Simulation summary

Within PBE0-D3(BJ)/SMD//B3LYP-D4 with 12 explicit outer waters, the formation of [TeO(HO2)3(OH)2]⁻ and H2O from [TeO(HO2)2(OH)3]⁻ and H2O2 in aqueous media (ligand, in any protonation state: peroxide) (remark: not checked against measurements, and ωB97M-V/SMD's mean absolute error on binding constants is 1.8 log units) is found to have a log10 equilibrium constant (25 °C) of -4.5.

Within ωB97M-V/SMD//B3LYP-D4 with 12 explicit outer waters, C2H4O2 binding to [Zr(OH)2(H2O)6]²⁺ in water (giving [Zr(C2H3O2)(OH)(H2O)6]²⁺ + H2O) (ligand, in any protonation state: acetate) (remark: not checked against measurements, and ωB97M-V/SMD's mean absolute error on binding constants is 1.8 log units) is found to have a log10 equilibrium constant (25 °C) of 0.9 and a ΔG°_rxn(25 °C) of -5.3 kJ mol⁻¹.

the addition of H⁺ and HSO4⁻ to [Ti(OH)4(H2O)2](aq) with loss of H2O to produce [TiO(SO4)(H2O)4](aq) (ligand, in any protonation state: sulfate) was studied in PBE0-D3(BJ)/SMD//B3LYP-D4 with no outer waters and a literature proton hydration energy (remark: not checked against measurements, and ωB97M-V/SMD's mean absolute error on binding constants is 8.1 log units), where its log10 equilibrium constant (25 °C) equals 8.8.

the aqueous-phase ligand substitution step [Hf(O2)(OH)4(H2O)]²⁻ + H2O2 ⇄ [Hf(HO2)(O2)(OH)3(H2O)]²⁻ + H2O (ligand, in any protonation state: peroxide) was studied in ωB97M-V/SMD//B3LYP-D4 with 12 explicit outer waters plus a DLPNO-CCSD(T) correction found without them (remark: not checked against measurements, and ωB97M-V/SMD's mean absolute error on binding constants is 1.8 log units), where its log10 equilibrium constant (25 °C) equals 2.6.

the aqueous equilibrium [NbO(OH)4(H2O)]⁻ + C2H2O4 ⇌ [NbO(C2O4)(OH)2(H2O)]⁻ + 2 H2O (ligand, in any protonation state: oxalate) was studied in DLPNO-CCSD(T)/CBS//B3LYP-D4 plus ωB97M-V/SMD solvation with no outer waters (remark: not checked against measurements, and ωB97M-V/SMD's mean absolute error on binding constants is 8.1 log units), where its log10 equilibrium constant (25 °C) equals 20.3.

the aqueous speciation reaction [Ti(OH)4(H2O)2] + Cl⁻ + H⁺ = [TiCl(OH)3(H2O)2] + H2O was studied in r2SCAN-D4/SMD//B3LYP-D4 with 12 explicit outer waters (remark: not checked against measurements, and ωB97M-V/SMD's mean absolute error on binding constants is 1.8 log units), where its log10 equilibrium constant (25 °C) equals 0.2.

Within LC-ωPBE-D3(BJ)/SMD//B3LYP-D4 with no outer waters, the aqueous equilibrium [Ge(HO2)(OH)4]⁻ + H2O2 ⇌ [Ge(HO2)2(OH)3]⁻ + H2O (ligand, in any protonation state: peroxide) (remark: not checked against measurements, and ωB97M-V/SMD's mean absolute error on binding constants is 8.1 log units) is found to have a log10 equilibrium constant (25 °C) of -0.2.

Within LC-ωPBE-D3(BJ)/SMD//B3LYP-D4 with no outer waters, the aqueous complexation of [Zr(H3SiO4)(OH)3(H2O)2] by H4SiO4 to produce [Zr(H3SiO4)2(OH)2(H2O)3] (ligand, in any protonation state: silicate) (remark: not checked against measurements, and ωB97M-V/SMD's mean absolute error on binding constants is 8.1 log units) is found to have a log10 equilibrium constant (25 °C) of -0.8.

the aqueous equilibrium [MoO3(OH)]⁻ + C2H5NO2 ⇌ [MoO3(C2H4NO2)(H2O)]⁻ (ligand, in any protonation state: glycinate) was studied in r2SCAN-D4/SMD//B3LYP-D4 with 12 explicit outer waters (remark: not checked against measurements, and ωB97M-V/SMD's mean absolute error on binding constants is 1.8 log units), where its log10 equilibrium constant (25 °C) equals -0.8.

Within r2SCAN-D4/SMD//B3LYP-D4 with 12 explicit outer waters, the aqueous equilibrium [RuF(OH)3(H2O)2] + HF ⇌ [RuF2(OH)2(H2O)2] + H2O (remark: not checked against measurements, and ωB97M-V/SMD's mean absolute error on binding constants is 1.8 log units) is found to have a log10 equilibrium constant (25 °C) of 0.2.

Within PBE0-D3(BJ)/SMD//B3LYP-D4 with 12 explicit outer waters, the reaction of [As(OH)3] with C3H4O4 in water to give [As(C3H3O4)(OH)2] and H2O (ligand, in any protonation state: malonate) (remark: not checked against measurements, and ωB97M-V/SMD's mean absolute error on binding constants is 1.8 log units; a structure keeps a stray imaginary mode) is found to have a log10 equilibrium constant (25 °C) of -3.1.

Within PBE0-D3(BJ)/SMD//B3LYP-D4 with 12 explicit outer waters, the solution equilibrium [WO4]^2- + HF <=> [WO3F(OH)]^2- with water as the solvent (remark: not checked against measurements, and ωB97M-V/SMD's mean absolute error on binding constants is 1.8 log units) is found to have a log10 equilibrium constant (25 °C) of -1.8.